Calculated properties

amorphous ternary oxide containing indium and gallium in a mole ratio of 1 to 1, In atom (bonded to 6 O; 2.82 Å from the defect) at interstitial H (charge -1; as a hydroxyl; nearest metals In at 2.6 Å, In at 2.7 Å, Ga at 2.8 Å, In at 2.8 Å and In at 3.0 Å) by r2SCAN (remark: not checked against measurements; a learned potential made the glass; the structure isn't a minimum in HSE06; metals trap two of the electrons, and in HSE06 such forms are almost never as stable as charge +1; includes a lasting rearrangement of the glass; without the cell's charged background, about 0.2 eV higher per unit of positive charge; with the core hole its sign may differ) => initial-state contribution to the In 1s binding energy shift from the average over In atoms in the defect-free film 0.20 eV, In 1s binding energy shift in the initial-state approximation, relative to the same atom without the defect 0.43 eV